First-principles data

compound	space group	method	hole effective mass mh* harmonically averaged over directions [m_0]	Voigt–Reuss–Hill shear modulus [GPa]	Young's modulus (Voigt–Reuss–Hill average) [GPa]	C11 [GPa]	C12 [GPa]
hexagonal Ba3S2Se	#187	SCAN	1.880	22.21	56.87	67.03	31.61